crystal, space group, method, remark, energy relative to the Pmma ordering [meV atom⁻¹]
AlIn, Pmmn, WC, doubtful: it includes the strain energy of another functional's geometry, -23.73